crystal  case  functional  remark  result
amorphous HfO2 with 6.7 OH per 100 Å² of surface  reaction O-H* + LaCp3 → O-La(C5H5)2* + CpH (LaCp3 = tris(cyclopentadienyl)lanthanum), 1.19 nm² periodic slab model  ωB97M-V//r2SCAN+rVV10  r2SCAN+rVV10 missed its lab check on barriers; one patch of a glass that a learned potential made  transition-state energy relative to the adsorbed state 0.62 eV; ETS − E(separated reactants) -1.13 eV
clean W(110)  reaction Hf(NMe2)4 → C8H23HfN4* + H* (by C-H scission; Hf(NMe2)4 = tetrakis(dimethylamido)hafnium) at a full inhibitor layer of aniline (bound by aniline → C6H6N* + ½ H2; 2.7 per nm²), less one molecule per cell,, 1.48 nm² periodic slab model  r2SCAN+rVV10  -  Bader charge of the reacting W atom at the transition state 0.21 e; Bader charge of the reacting C atom at the transition state 0.17 e; Bader charge of the reacting H atom at the transition state -0.22 e
amorphous InGaZnO4 with 6.9 OH per nm²  reaction O-H* + HfCp(NMe2)3 → O-Hf(NMe2)3* + CpH (HfCp(NMe2)3 = (cyclopentadienyl)tris(dimethylamido)hafnium), 1.16 nm² cell, gas at 10 Pa  transition-state theory on rev-vdW-DF2//r2SCAN+rVV10  this method missed its lab check on sticking probabilities; a higher saddle may lie on the way; crowded by its periodic images; one patch of a glass that a learned potential made; the slab has a lower form  Arrhenius activation energy for reaction from the adsorbed state (250 °C) 0.72 eV; log10 of the surface reaction rate constant relative to the adsorbed state, k in s⁻¹, T = 250 °C 7.9; common logarithm of the rate coefficient for the reverse process (per second) at 250 °C 8.0; base-10 logarithm of the reactive sticking coefficient, 250 °C 0.0
amorphous SiO2 with 4.1 OH per nm²  triisobutylaluminium adsorbed on a full inhibitor layer of (dimethylamino)trimethylsilane (bound by SiMe3(NMe2) + H* → SiC3H9* + C2H7N; 2.8 per nm²), 1.45 nm² cell, gas at 10 Pa  transition-state theory on r2SCAN+rVV10  not checked against measurements; one patch of a glass that a learned potential made; the slab has a lower form; with estimated vibrations  log10 of the equilibrium fractional coverage by the intact molecule at 250 °C, ignoring reactions -9.5
clean Ru(0001)  reaction Mn(EtCp)2 → C14H17Mn* + H* (by C-H scission; Mn(EtCp)2 = bis(ethylcyclopentadienyl)manganese), 1.01 nm² periodic slab model  RPBE//r2SCAN+rVV10  r2SCAN+rVV10 missed its lab check on barriers; crowded by its periodic images; the adsorbed molecule has a nearly broken bond  transition-state energy relative to the adsorbed state 0.28 eV
amorphous MoO3 with 4.1 × 10¹⁴ OH/cm² (model of Mo native oxide)  reaction O-H* + MoO2Cl2 → O-MoO2Cl* + HCl at a full inhibitor layer of bis(dimethylamino)dimethylsilane (bound by SiMe2(NMe2)2 + H* → SiC4H12N* + C2H7N; 2.0 per nm²), at a gas pressure of 10 Pa, in a 1.46 nm² simulation cell  transition-state theory on optB88-vdW//r2SCAN+rVV10  not checked against measurements; from a constrained structure, not a true saddle; one patch of a glass that a learned potential made; with estimated vibrations  common logarithm of the net per-site reaction rate in s⁻¹ at 250 °C, competition from other reactions ignored -0.3; common logarithm of the net per-site reaction rate in s⁻¹ at 400 °C, competition from other reactions ignored -0.5; common logarithm of the net per-site reaction rate in s⁻¹ at 550 °C, competition from other reactions ignored -0.5
AlN(0001), with NH2 on three in four of the top Al atoms and NH3 on the rest, carrying the product of Mo(cht)(CO)3 → Mo(cht)(CO)2* + CO  reaction Mo(cht)(CO)2* + H2 → Mo(cht)(CO)2(H2) (which leaves the surface), 1.00 nm² periodic slab model  HSE06-D3(BJ)//r2SCAN+rVV10  not checked against measurements; a higher saddle may lie on the way; an unconfirmed saddle; the polar slab has an unscreened field  transition-state energy relative to the adsorbed state 0.69 eV; ETS − E(separated reactants) 0.59 eV
bare Pt(111)  reaction Hf(OiPr)4 → Hf(OiPr)3* + OiPr* (Hf(OiPr)4 = tetraisopropoxohafnium), 1.67 nm² cell, gas at 10 Pa  transition-state theory on r2SCAN+rVV10  this method missed its lab check on sticking probabilities; its electronic state is in doubt; the product can fall back, so it assumes a further step that takes 1 s; the saddle may be that of another motion; with estimated vibrations  common logarithm of the net per-site reaction rate in s⁻¹ at 150 °C, competition from other reactions ignored -5.6; common logarithm of the net per-site reaction rate in s⁻¹ at 250 °C, competition from other reactions ignored -4.1; common logarithm of the net per-site reaction rate in s⁻¹ at 350 °C, competition from other reactions ignored -3.1; common logarithm of the net per-site reaction rate in s⁻¹ at 450 °C, competition from other reactions ignored -2.4
clean Rh(111)  MoCl5 adsorbed on a full inhibitor layer of (dimethylamino)trimethylsilane (bound by SiMe3(NMe2) → SiC5H14N* + ½ H2; 2.0 per nm²), less one molecule per cell,, 0.99 nm² periodic slab model  r2SCAN+rVV10  r2SCAN+rVV10's magnetism here may be an artefact  minimum interatomic distance between Cl of the adsorbed molecule and Rh of the substrate surface 2.35 Å; minimum interatomic distance between Mo of the adsorbed molecule and Rh of the substrate surface 2.43 Å; Δz of the precursor's Mo from the undisturbed layer's top heavy atom, positive above it -2.7 Å; net QTAIM (Bader) charge of the adsorbed species -0.95 e
amorphous RuO2 film on Ru(0001) bearing 3.8 OH/nm² (model of the native oxide on Ru)  reaction Ru(tmm)(CO)3 → Ru(tmm)(CO)2* + CO (Ru(tmm)(CO)3 = tricarbonyl(trimethylenemethane)ruthenium) at a full inhibitor layer of acetic acid (bound by AcOH + OH* → C2H3O2* + H2O; 3.8 per nm²), less one molecule per cell,, at a gas pressure of 10 Pa, in a 1.57 nm² simulation cell  transition-state theory on r2SCAN+rVV10  not checked against measurements; from a constrained structure, not a true saddle; one patch of a glass that a learned potential made; the reference layer relaxed to a lower form; the true top may be higher; with estimated vibrations  log10 of the pre-exponential factor for the reaction from the adsorbed state in s⁻¹ at 250 °C 12.8; log10 of the surface reaction rate constant relative to the adsorbed state, k in s⁻¹, T = 250 °C 0.5
bare C54-TiSi2(001) slab  reaction Hf(MeCp)2Me2 → C14H19Hf* + H* (by C-H scission; Hf(MeCp)2Me2 = dimethylbis(methylcyclopentadienyl)hafnium), 1.57 nm² periodic slab model  optB88-vdW//r2SCAN+rVV10  r2SCAN+rVV10 missed its lab check on barriers; the slab has a lower form  ETS − E(separated reactants) -0.79 eV
non-crystalline Si3N4 with 4.3 surface NH2 and 4.3 surface NH per square nanometer  reaction N-H* + MoCp2H2 → N-MoH2(C5H5)* + CpH (MoCp2H2 = bis(cyclopentadienyl)dihydridomolybdenum) at a full inhibitor layer of acetic acid (bound by AcOH + NH2* → C2H3O2* + NH3; 4.3 per nm²), at a gas pressure of 10 Pa, in a 1.16 nm² simulation cell  transition-state theory on optB88-vdW//r2SCAN+rVV10  not checked against measurements; from a constrained structure, not a true saddle; its edge-sharing tetrahedra may be unusually reactive; one patch of a glass that a learned potential made; other bonds change too; the slab has a lower form; with estimated vibrations  common logarithm of the net per-site reaction rate in s⁻¹ at 150 °C, competition from other reactions ignored -27.6; common logarithm of the net per-site reaction rate in s⁻¹ at 250 °C, competition from other reactions ignored -22.7; common logarithm of the net per-site reaction rate in s⁻¹ at 350 °C, competition from other reactions ignored -19.3
clean TiN(100)  reaction Mn(iPr-amd)2 → Mn(iPr-amd)* + iPr-amd* (Mn(iPr-amd)2 = bis(N,N'-diisopropylacetamidinato)manganese) at a full inhibitor layer of aniline (bound by aniline → C6H6N* + ½ H2; 4.5 per nm²), less one molecule per cell,, 1.78 nm² periodic slab model  rev-vdW-DF2//r2SCAN+rVV10  not checked against measurements; a surface atom is drawn up, over an unknown barrier; the top may be a constrained point on the way into the layer  ETS − E(separated reactants) 4.20 eV; ETS(inhibited) − ETS(uninhibited), each at its best site 5.39 eV
clean Mo(110)  reaction Mo(CO)6 → Mo(CO)6* (between the inhibitors) at a full inhibitor layer of iodoethane (bound by EtI → C2H5* + I*; 2.6 per nm²), less one molecule per cell,, 1.54 nm² periodic slab model  rev-vdW-DF2//r2SCAN+rVV10  not checked against measurements; the inhibitors move aside, over an unknown barrier; the top is only an upper limit; the top may be a constrained point on the way into the layer  ETS − E(separated reactants) -0.97 eV
bare NiSi(010), in the setting Pnma, whose b is the shortest axis  reaction Hf(NMe2)4 → Hf(NMe2)3* + NMe2* (Hf(NMe2)4 = tetrakis(dimethylamido)hafnium) at a full inhibitor layer of aniline (bound by aniline → C6H6N* + H*; 2.7 per nm²), less one molecule per cell,, 1.13 nm² cell, gas at 10 Pa  transition-state theory on optB88-vdW//r2SCAN+rVV10  not checked against measurements; an unconfirmed saddle; the slab has a lower form; with estimated vibrations  log10 of the surface reaction rate constant relative to the adsorbed state, k in s⁻¹, T = 250 °C 0.0
bare Cu(111)  reaction [C4H7O2]* + Hf(NMe2)4 → NMe2* + [C4H7O2]Hf(NMe2)3* (Hf(NMe2)4 = tetrakis(dimethylamido)hafnium) at a full inhibitor layer of butanoic acid (bound by nPrCOOH → C4H7O2* + ½ H2; 6.1 per nm²), less one molecule per cell,, 1.48 nm² cell  rev-vdW-DF2//r2SCAN+rVV10  not checked against measurements; a product has no bond to the surface, and might desorb  ΔE_rxn (separated reactants → adsorbed products) -0.53 eV
2×1-reconstructed Ge(100) with both atoms of each dimer terminated by one H apiece  reaction Ge-H* + MoF6 → Ge-F* + MoHF5, 1.28 nm² periodic slab model  optB88-vdW//r2SCAN+rVV10  r2SCAN+rVV10 missed its lab check on barriers; a higher saddle may lie on the way; the path was followed in a higher electronic state  ETS − E(separated reactants) 0.22 eV
clean Co(0001)  reaction RuCp2 → C10H9Ru* + H* (by C-H scission; RuCp2 = bis(cyclopentadienyl)ruthenium), 0.84 nm² periodic slab model  rev-vdW-DF2//r2SCAN+rVV10  not checked against measurements  reaction energy from the separated reactants to the adsorbed products, with the surface annealed -1.24 eV
amorphous Al2O3 with 7.2 OH per 100 Å² of surface  reaction O-[C10H23Si]* + MoO2Cl2 → O-MoOCl2(O[C10H23Si])* at a full inhibitor layer of (dimethylamino)dimethyl(octyl)silane (bound by SiMe2(nOct)(NMe2) + H* → SiC10H23* + C2H7N; 2.7 per nm²), at a gas pressure of 10 Pa, in a 1.11 nm² simulation cell  transition-state theory on ωB97M-V//r2SCAN+rVV10  not checked against measurements; an unconfirmed saddle; one patch of a glass that a learned potential made; the product can fall back, so it assumes a further step that takes 1 s; the slab has a lower form; with estimated vibrations  common logarithm of the net per-site reaction rate in s⁻¹ at 250 °C, competition from other reactions ignored -8.8; common logarithm of the net per-site reaction rate in s⁻¹ at 400 °C, competition from other reactions ignored -7.9; common logarithm of the net per-site reaction rate in s⁻¹ at 550 °C, competition from other reactions ignored -9.1
H-terminated Si(110) (one H per top-layer Si atom)  reaction Si-H* + Ge2H6 → Si-GeH3* + GeH4, 1.25 nm² periodic slab model  HSE06-D3(BJ)//r2SCAN+rVV10  not checked against measurements  reaction energy (from the separated reactants to the separated products, with the product in its lowest form found) -0.18 eV
OH-terminated a-WO3 (4.1 OH/nm²) as a model for tungsten native oxide  reaction Mo(PhEt)2 → C16H19Mo* + H* (by C-H scission; Mo(PhEt)2 = bis(ethylbenzene)molybdenum), at a gas pressure of 10 Pa, in a 1.46 nm² simulation cell  transition-state theory on r2SCAN+rVV10  this method missed its lab check on sticking probabilities; a by-product's leaving isn't counted; a lower path may exist; a structure isn't fully relaxed; an electron probably moves on adsorption; an upper limit; one patch of a glass that a learned potential made; the adsorbed molecule is an ion; with estimated vibrations  common logarithm of the net per-site reaction rate in s⁻¹ at 150 °C, competition from other reactions ignored -33.2; common logarithm of the net per-site reaction rate in s⁻¹ at 250 °C, competition from other reactions ignored -24.8; common logarithm of the net per-site reaction rate in s⁻¹ at 350 °C, competition from other reactions ignored -20.3; common logarithm of the net per-site reaction rate in s⁻¹ at 450 °C, competition from other reactions ignored -17.9
Si0.5Ge0.5(100) carrying OH on the Si and H on the Ge of each dimer, alternately on either side of the row  reaction MoCl5 → MoCl4* + Cl* (opening one of the surface's Si-Ge bonds), at a gas pressure of 10 Pa, in a 1.22 nm² simulation cell  transition-state theory on rev-vdW-DF2//r2SCAN+rVV10  this method missed its lab check on sticking probabilities; one random arrangement of the alloy; with estimated vibrations  log10 of the surface reaction rate constant relative to the adsorbed state, k in s⁻¹, T = 250 °C 2.3
hydroxylated rutile SnO2 (110) slab with 4.7 terminal OH/nm² and 4.7 bridging OH/nm²  tricarbonyl(trimethylenemethane)ruthenium adsorbed, 1.29 nm² periodic slab model  transition-state theory on HSE06-D3(BJ)//r2SCAN+rVV10  not checked against measurements; sensitive to the slab's thickness  Arrhenius activation energy for molecular desorption (250 °C) 0.49 eV; log10 of the molecular desorption rate constant in s⁻¹ at 150 °C 11.0; log10 of the molecular desorption rate constant in s⁻¹ at 250 °C 12.2; log10 of the molecular desorption rate constant in s⁻¹ at 350 °C 12.9